Computed values

compound, space group, method, result
cubic IrTh6Cl15, "Im-3m, No. 229", r²SCAN + SOC, valence split off energy 0.11 eV; valence spin splitting 0.00 meV; valence spin splitting coefficient α 0.00 eV Å; conduction spin splitting 0.00 meV; conduction spin splitting coefficient α 0.00 eV Å
monoclinic Sr6SeS5, "C2/m, No. 12", r²SCAN + SOC, valence split off energy 0.17 eV; valence spin splitting 0.00 meV; valence spin splitting coefficient α 0.00 eV Å; conduction spin splitting 0.00 meV; conduction spin splitting coefficient α 0.00 eV Å
tetragonal VTlK2Te4, "I-42m, No. 121", r²SCAN + SOC, valence split off energy 0.38 eV; valence spin splitting 0.00 meV; valence spin splitting coefficient α 0.11 eV Å; conduction spin splitting 0.00 meV
chalcopyrite copper gallium diselenide, -, r²SCAN + SOC, valence split off energy 0.14 eV; valence spin splitting 3 meV; valence spin splitting coefficient α 0.15 eV Å; conduction spin splitting 0.00 meV; conduction spin splitting coefficient α 0.10 eV Å
monoclinic Cd2Ge2As3P, "C2, No. 5", r²SCAN + SOC, valence split off energy 0.26 eV; valence spin splitting 7 meV; valence spin splitting coefficient α 0.48 eV Å; conduction spin splitting 0.00 meV; conduction spin splitting coefficient α 0.37 eV Å
cubic perovskite strontium metasilicate, -, r²SCAN + SOC, valence split off energy 0.019 eV; valence spin splitting 0.00 meV; valence spin splitting coefficient α 0.00 eV Å; conduction spin splitting 0.00 meV; conduction spin splitting coefficient α 0.00 eV Å
monoclinic Ca6Te5Se, "C2/m, No. 12", r²SCAN + SOC, valence split off energy 0.82 eV; valence spin splitting 0.00 meV; valence spin splitting coefficient α 0.00 eV Å; conduction spin splitting 0.00 meV; conduction spin splitting coefficient α 0.00 eV Å
monoclinic Tl2Li2SeS3, "C2, No. 5", r²SCAN + SOC, valence split off energy 0.15 eV; valence spin splitting 6 meV; valence spin splitting coefficient α 0.30 eV Å; conduction spin splitting 4 meV; conduction spin splitting coefficient α 0.19 eV Å
tetragonal InNaGeSe4, "I-4, No. 82", r²SCAN + SOC, valence split off energy 0.37 eV; valence spin splitting 49 meV; valence spin splitting coefficient α 0.36 eV Å; conduction spin splitting 0.00 meV
AgZn2AlTe4, I-42m, r²SCAN + SOC, valence split off energy 0.72 eV; valence spin splitting 3 meV; valence spin splitting coefficient α 0.18 eV Å; conduction spin splitting 0.00 meV
RbK2RhH6, Fm-3m, r²SCAN + SOC, valence split off energy 0.21 eV; valence spin splitting 0.00 meV; valence spin splitting coefficient α 0.00 eV Å; conduction spin splitting 0.00 meV; conduction spin splitting coefficient α 0.00 eV Å
monoclinic ZnCdSe2, "Cm, No. 8", r²SCAN + SOC, valence split off energy 0.36 eV; valence spin splitting 0.00 meV; valence spin splitting coefficient α 0.05 eV Å; conduction spin splitting 0.00 meV
cubic CoRbCs2H6, "Fm-3m, No. 225", r²SCAN + SOC, valence split off energy 0.086 eV; valence spin splitting 0.00 meV; valence spin splitting coefficient α 0.00 eV Å; conduction spin splitting 0.00 meV; conduction spin splitting coefficient α 0.00 eV Å
triclinic In3AgSe5, "P1, No. 1", r²SCAN + SOC, valence split off energy 0.26 eV; valence spin splitting 12 meV; valence spin splitting coefficient α 0.21 eV Å; conduction spin splitting 0.00 meV; conduction spin splitting coefficient α 0.09 eV Å
CdSe, R3m, r²SCAN + SOC, valence split off energy 0.35 eV; valence spin splitting 0.00 meV; conduction spin splitting 0.00 meV
tetragonal BeHgTe2, "I-42d, No. 122", r²SCAN + SOC, valence split off energy 0.84 eV; valence spin splitting 7 meV; valence spin splitting coefficient α 0.33 eV Å; conduction spin splitting 0.00 meV; conduction spin splitting coefficient α 0.11 eV Å
tetragonal SnTe2 (tin ditelluride), "I-42d, No. 122", r²SCAN + SOC, valence split off energy 0.75 eV; valence spin splitting 11 meV; valence spin splitting coefficient α 0.38 eV Å; conduction spin splitting 13 meV
cubic HgCs2Po, "Fm-3m, No. 225", r²SCAN + SOC, valence split off energy 1.96 eV; valence spin splitting 0.00 meV; valence spin splitting coefficient α 0.00 eV Å; conduction spin splitting 0.00 meV; conduction spin splitting coefficient α 0.00 eV Å
tetragonal Cd2Hg2MgSe5, "I-4m2, No. 119", r²SCAN + SOC, valence split off energy 0.25 eV; valence spin splitting 2 meV; valence spin splitting coefficient α 0.30 eV Å; conduction spin splitting 0.00 meV; conduction spin splitting coefficient α 0.08 eV Å
rhombohedral ThRaAs2, "R-3m, No. 166", r²SCAN + SOC, valence split off energy 0.33 eV; valence spin splitting 0.00 meV; valence spin splitting coefficient α 0.00 eV Å; conduction spin splitting 0.00 meV; conduction spin splitting coefficient α 0.00 eV Å
tetragonal Al2InAg3Se6, "I-4, No. 82", r²SCAN + SOC, valence split off energy 0.19 eV; valence spin splitting 27 meV; valence spin splitting coefficient α 0.30 eV Å; conduction spin splitting 0.00 meV
chalcopyrite silver indium selenide, -, r²SCAN + SOC, valence split off energy 0.20 eV; valence spin splitting 8 meV; valence spin splitting coefficient α 0.26 eV Å; conduction spin splitting 0.00 meV; conduction spin splitting coefficient α 0.12 eV Å
rhombohedral Ag3YSe3, "R-3, No. 148", r²SCAN + SOC, valence split off energy 0.25 eV; valence spin splitting 0.00 meV; valence spin splitting coefficient α 0.00 eV Å; conduction spin splitting 0.00 meV; conduction spin splitting coefficient α 0.00 eV Å
tetragonal ZnSrCl4, "I4_1/a, No. 88", r²SCAN + SOC, valence split off energy 0.089 eV; valence spin splitting 0.00 meV; valence spin splitting coefficient α 0.00 eV Å; conduction spin splitting 0.00 meV; conduction spin splitting coefficient α 0.00 eV Å
tetragonal SnCdHgSe4, "I-4, No. 82", r²SCAN + SOC, valence split off energy 0.34 eV; valence spin splitting 0.00 meV; valence spin splitting coefficient α 0.21 eV Å; conduction spin splitting 0.00 meV; conduction spin splitting coefficient α 0.06 eV Å
trigonal Ac2AsH2Cl, "P-3m1, No. 164", r²SCAN + SOC, valence split off energy 0.22 eV; valence spin splitting 0.00 meV; valence spin splitting coefficient α 0.00 eV Å; conduction spin splitting 0.00 meV; conduction spin splitting coefficient α 0.00 eV Å
cubic Hg3BaNa4F12, "Im-3, No. 204", r²SCAN + SOC, valence split off energy 0.031 eV; valence spin splitting 0.00 meV; valence spin splitting coefficient α 0.00 eV Å; conduction spin splitting 0.00 meV; conduction spin splitting coefficient α 0.00 eV Å
orthorhombic Li2H2Te, "Immm, No. 71", r²SCAN + SOC, valence split off energy 0.78 eV; valence spin splitting 0.00 meV; valence spin splitting coefficient α 0.00 eV Å; conduction spin splitting 0.00 meV; conduction spin splitting coefficient α 0.00 eV Å
cubic Ca4Ag3RbF12, "Im-3, No. 204", r²SCAN + SOC, valence split off energy 0.037 eV; valence spin splitting 0.00 meV; valence spin splitting coefficient α 0.00 eV Å; conduction spin splitting 0.00 meV; conduction spin splitting coefficient α 0.00 eV Å
orthorhombic CaSr2Se3, "Immm, No. 71", r²SCAN + SOC, valence split off energy 0.40 eV; valence spin splitting 0.00 meV; valence spin splitting coefficient α 0.00 eV Å; conduction spin splitting 0.00 meV; conduction spin splitting coefficient α 0.00 eV Å
orthorhombic Cd4SeS3, "Pmn2_1, No. 31", r²SCAN + SOC, valence split off energy 0.13 eV; valence spin splitting 0.00 meV; conduction spin splitting 0.00 meV
orthorhombic Ac2Ba2S5, "Cmce, No. 64", r²SCAN + SOC, valence split off energy 0.24 eV; valence spin splitting 0.00 meV; valence spin splitting coefficient α 0.00 eV Å; conduction spin splitting 0.00 meV; conduction spin splitting coefficient α 0.00 eV Å